First-principles data

NiCo$_{3}$ (space group Pm$\bar{3}$m, #221)
functional: mBEEF
total magnetic moment per atom: 1.56 μ_B/atom